First-principles data

Cu2NiWO5 (space group C2) was studied in r2SCAN+U, where its heat of formation equals -1.36 eV atom⁻¹.
Pb2TiO5 (space group Immm) was studied in r2SCAN+rVV10, where its theoretical density equals 8.79 g/cc, its formation energy with respect to competing phases equals 289 meV per atom, its cohesive energy equals 4.89 eV atom⁻¹ and its DOS(EF) equals 0.42 per eV per atom.
Mg2Ga2O5 (space group C2/m) was studied in r2SCAN, where its theoretical density equals 4.96 g/cc, its formation energy with respect to competing phases equals 13 meV per atom and its cohesive energy equals 5.10 eV atom⁻¹.
Sr6(O2)7 (space group P21/m) was studied in r2SCAN, where its theoretical density equals 4.47 g/cc, its formation energy with respect to competing phases equals 21 meV per atom, its cohesive energy equals 4.40 eV atom⁻¹ and its DOS(EF) equals 0.44 per eV per atom.